crystal & space group & method & remark & excess enthalpy over a mechanical mixture of Pmn21 HfGeO4 and Pmn21 ZrGeO4 [meV/atom] \\
\hline
HfZrGe2O8 & Pm & PBE & doubtful: it includes the strain energy of another functional's geometry & -0.057 \\